DFT results

[r²SCAN] RuGaCu2O4 [P-3m1]: energy separation between the spin-up and spin-down valence band maxima = 0.30 eV, opposite-spin CBM relative to the overall CBM = 0.71 eV
[r²SCAN] LaCeCu2O2S2 [P4mm]: energy separation between the spin-up and spin-down valence band maxima = 1.27 eV, opposite-spin CBM relative to the overall CBM = 0.32 eV
[r2SCAN+U] MoCeF6 [P312]: energy separation between the spin-up and spin-down valence band maxima = 4.56 eV, opposite-spin CBM relative to the overall CBM = 0.81 eV
[r²SCAN] RhAcSbO6 [P-31c]: energy separation between the spin-up and spin-down valence band maxima = 0.23 eV, opposite-spin CBM relative to the overall CBM = 2.18 eV
[r2SCAN+rVV10] ScCeK2S4 [P2/m]: energy separation between the spin-up and spin-down valence band maxima = 1.99 eV, opposite-spin CBM relative to the overall CBM = 0.06 eV
[r²SCAN] BaSm2FeS5 [I4/mcm]: energy separation between the spin-up and spin-down valence band maxima = 0.66 eV, opposite-spin CBM relative to the overall CBM = 0.31 eV